DFT results

HSE06 run on CaY2O4 [Fd-3m] finished: formation energy from the elements = -3.49 eV atom⁻¹
optPBE-vdW run on TiGaPt10P2 [I4/mmm] finished: formation energy from the elements = -0.52 eV atom⁻¹